We ran RPBE//rev-vdW-DF2 on the reaction CHNH* → CH* + NH* on Al/Ru-terminated RuAl(110) (remark: not checked against measurements) and found that its ΔEr (each adsorbed species calculated separately) is -0.45 eV.

We ran r2SCAN+rVV10//rev-vdW-DF2 on the reaction CH3F* → CH3* + F* on Al-terminated D023-ZrAl3(110) (remark: not checked against measurements) and found that its ΔEr (each adsorbed species calculated separately) is -2.55 eV.

When the reaction CHCCHC* → 2 CHC* on Rh(100) is calculated with optB88-vdW//rev-vdW-DF2 (remark: not checked against measurements), the ΔEr (each adsorbed species calculated separately) is -0.22 eV.

We ran rev-vdW-DF2 on CCHCHCHO* → CCHCHCO* + H* on Pt(111) (remark: not checked against measurements) and found that its ΔEr (each adsorbed species calculated separately) is -0.46 eV.